DFT results

Formula	Symmetry	Case	Functional	Remark	Result
BiNa₂RbFr₃As	P3m1	-	DFT-PBEsol	-	average volume per atom 43.8 Å³ per atom
Cd₃Sn₂CaO₆	P4mm	-	rev-vdW-DF2	-	average volume per atom 18.7 Å³ per atom
MgNb₂	I4/mmm	-	PET-OMAD-S (machine-learned potential)	-	ΔH_f 0.30 eV per atom
CdPb₃S₄	R-3m	keeping the Pb₃CdSe₄ lattice	DFT-PBEsol	-	electron effective mass m* 0.18 m_0
Pt4Ag3Sn	I4/mmm	+1.2% biaxial strain in the (110) plane	SG4	-	strain energy 3.853 meV atom⁻¹; mean biaxial stress (tension positive) 3.175 GPa
Sc3Rh2Ag3	P-62m	-	SevenNet-l3i5 (machine-learned potential)	-	G_Hill 25.74 GPa; E_Hill 71.09 GPa; single-crystal elastic constant C11 153.9 GPa; single-crystal elastic constant C12 90.21 GPa; single-crystal elastic constant C13 74.87 GPa; single-crystal elastic constant C33 121.1 GPa
SnMg₆O₈	Fm-3m	-	DFT-PBEsol	-	G_Hill 94.90 GPa; E_Hill 230.2 GPa; single-crystal elastic constant C11 229.2 GPa; single-crystal elastic constant C12 85.63 GPa; single-crystal elastic constant C44 114.4 GPa
Ag₃Pt₄Ir	P3m1	(0001) in-plane biaxial strain of +1.5%	DFT-PBEsol	doubtful	largest local spin magnetic moment μ_spin 0.140 μB